Calculated properties

According to r2SCAN, MgRhSb [F-43m] has a D_calc of 6.93 g/cm³, an energy relative to the most stable decomposition products of 31 meV atom⁻¹, a cohesive energy of the solid of 3.81 eV per atom and a N(EF) of 0.56 per eV per atom.

At the r2SCAN+DMFT at 600 K with a fixed double counting, paramagnetic level, orthorhombic Ti5Ge2Sb2 [Cmce, no. 64] shows a charge gap of the paramagnetic DMFT solution of 0.0 eV, an effective mass enhancement from dynamical mean-field theory of 1.24, a linear specific-heat coefficient γ (DMFT, per f.u.) of 14.3 mJ/(mol K²), a highest DMFT-calculated instantaneous local moment along the quantization axis of 1.64 μ_B and a largest long-lived local moment along one axis in paramagnetic DMFT of 0.17 μ_B.

According to r2SCAN+U, orthorhombic LiMnFeO4 [Imma, no. 74] has a net magnetic moment μ of 0.29 μB per atom.

At the r2SCAN level, cubic Ti2CrRh [Fm-3m, no. 225] shows a shear modulus G of 69 GPa and a modulus of elasticity of 180 GPa.